Calculated properties

Q: What does PBE0 give for Ru substituting for S in β-GaS in P63/mmc (1 in 16)?
A: The cell spin magnetic moment is 2 μ_B and the maximum spin magnetic moment on a single atom is 1.928 μ_B.

Task: estimate the r²SCAN+rVV10 result for a substitutional Sb impurity at the Hf site (SbHf) in tetragonal HfSrO3 (1 of 6 replaced) (remark: doubtful: the moment doesn't fit the electron count, so bands are partly filled on this k-mesh).
Answer: cell spin magnetic moment 0.750 μ_B and maximum spin magnetic moment on a single atom 0.170 μ_B

Q: What does PBEsol give for a substitutional Mn impurity at the In site (MnIn) in InGeI3 in Cmcm, No. 63 (1 of 6 replaced) (remark: doubtful: the moment doesn't fit the electron count, so bands are partly filled on this k-mesh)?
A: The cell spin magnetic moment is 4.25 μ_B and the maximum spin magnetic moment on a single atom is 4.103 μ_B.

Task: estimate the LDA result for Cr substituting for Al in β-Al2TiO5 in Cmcm (12.5% Cr).
Answer: cell spin magnetic moment 3 μ_B and maximum spin magnetic moment on a single atom 2.869 μ_B